* BiIIn2Se4 (Pnma): r2SCAN+rVV10 shifted to the HSE06 gap n (E ∥ a, λ = 589 nm) 3.45, refractive index along the b axis at 589 nm 3.46, c-axis refractive index at 589 nm 3.22
* thallium zinc chromium fluoride (TlZnCrF6) (P312): r2SCAN+U shifted to the HSE06 gap n(E ⊥ c) at 589 nm 1.59, c-axis refractive index at 589 nm 1.58
* Tl3Pr2DyTe6 (C2/m): r2SCAN+rVV10 shifted to the HSE06 gap refractive index along the b axis at 589 nm 3.59, real part of the refractive index at 589 nm with the electric field 19° off the a axis 3.59, n at 589 nm along the indicatrix axis 37° from the crystallographic c axis 3.61
* F4N2V (P2/m): r2SCAN+U+rVV10 shifted to the HSE06 gap n at 589 nm along the indicatrix axis 24° from the crystallographic c axis 1.43, refractive index along the b axis at 589 nm 1.50, real part of the refractive index at 589 nm with the electric field 31° off the a axis 1.73
* K3Sm2TbSe6 (C2/m): r2SCAN+rVV10 shifted to the HSE06 gap index of refraction at 589 nm for light polarized perpendicular to the ab-plane 2.32, refractive index along the b axis at 589 nm 2.50, n (E ∥ a, λ = 589 nm) 2.50
* C22H18O8 (P-1): r2SCAN+rVV10 shifted to the HSE06 gap n (λ = 589 nm, E at 48° to b) 1.67, real part of the refractive index at 589 nm with the electric field 46° off the a axis 1.96, n at 589 nm along the indicatrix axis 36° from the crystallographic c axis 2.01
* KCd(NO2)3 (R3): r2SCAN shifted to the HSE06 gap n(E ⊥ c) at 589 nm 1.71, c-axis refractive index at 589 nm 1.72
* NaCrSnS4 (Pm): r2SCAN shifted to the HSE06 gap index of refraction at 589 nm for light polarized perpendicular to the ab-plane 2.42, refractive index along the b axis at 589 nm 2.82, n (E ∥ a, λ = 589 nm) 2.86
* cesium thallium mercury bromide (Cs3TlHg2Br8) (P-3m1): r2SCAN+rVV10 shifted to the HSE06 gap n(E ⊥ c) at 589 nm 2.02, c-axis refractive index at 589 nm 2.14
* F2Np2O5Rb3 (I4/mmm): r2SCAN shifted to the HSE06 gap n(E ⊥ c) at 589 nm 2.08, c-axis refractive index at 589 nm 1.83
* rubidium mercury plutonium selenide (RbHgPuSe3) (Cmcm): r2SCAN+rVV10 shifted to the HSE06 gap n (E ∥ a, λ = 589 nm) 3.04, refractive index along the b axis at 589 nm 2.51, c-axis refractive index at 589 nm 2.96
* lithium hafnium sulfide (Li2HfS3) (C2/m): r2SCAN shifted to the HSE06 gap index of refraction at 589 nm for light polarized perpendicular to the ab-plane 2.56, refractive index along the b axis at 589 nm 2.73, n (E ∥ a, λ = 589 nm) 2.73
* Ba2SeICl (P3m1): r2SCAN+rVV10 shifted to the HSE06 gap n(E ⊥ c) at 589 nm 2.04, c-axis refractive index at 589 nm 2.06
* calcium titanium vanadium oxide (Ca2TiVO6) (C2/m): r2SCAN+U shifted to the HSE06 gap n (λ = 589 nm, E at 38° to b) 2.35, n at 589 nm along the indicatrix axis 44° from the crystallographic c axis 2.37, real part of the refractive index at 589 nm with the electric field 12° off the a axis 2.43
* SbScSe3 (R3m): r2SCAN+rVV10 shifted to the HSE06 gap n(E ⊥ c) at 589 nm 4.63, c-axis refractive index at 589 nm 4.31
* C15H12N4O2 (P-1): r2SCAN+rVV10 shifted to the HSE06 gap real part of the refractive index at 589 nm with the electric field 18° off the a axis 1.55, n (λ = 589 nm, E at 34° to b) 2.07, n at 589 nm along the indicatrix axis 52° from the crystallographic c axis 2.73